Simulation summary

Formula  Symmetry  Theory  Remark  ΔH$_f$ [eV/atom]
Ta2Ag3  I4/mmm  revTPSS  doubtful: it includes the strain energy of another functional's geometry  0.3